Calculated properties

Bi2Zn5S8 (P-4m2) | r2SCAN+rVV10 | electron effective mass m*: 0.37 m0
KAuO$_{2}$ (Cmcm, no. 63) | DFT-r2SCAN | electron effective mass m*: 1.23 m0
TlNbO3 (Fd-3m) | DFT-r2SCAN | electron effective mass m*: 0.33 m0
LaTaON$_{2}$ (Imma, no. 74) | DFT-r2SCAN | electron effective mass m*: 0.28 m0
Nb$_{2}$O$_{5}$ (C2, no. 5) | DFT-r2SCAN | electron effective mass m*: 1.21 m0; vs expt.: Nb2O5 (phase not stated): electron mass = 3 m_e (density-of-states)
K3TlF4 (Pm-3m) | DFT-r2SCAN | electron effective mass m*: 0.75 m0
Cu$_{3}$Ga$_{3}$Se$_{4}$Br$_{4}$ (P$\bar{4}$, no. 81) | DFT-r2SCAN | electron effective mass m*: 0.23 m0
AuCrSeS (R3m, no. 160) | DFT-r2SCAN | electron effective mass m*: 0.68 m0
SrCaSe$_{2}$S$_{2}$ (F222, no. 22) | DFT-r2SCAN | electron effective mass m*: 0.45 m0
Pb$_{2}$WO$_{5}$ (C2/c, no. 15) | DFT-r2SCAN | electron effective mass m*: 1.03 m0
K$_{3}$Ag$_{3}$Bi$_{2}$ (R$\bar{3}$m, no. 166) | r2SCAN+rVV10 | electron effective mass m*: 0.26 m0
BaHfN$_{2}$ (P4/nmm, no. 129) | r2SCAN+rVV10 | electron effective mass m*: 0.32 m0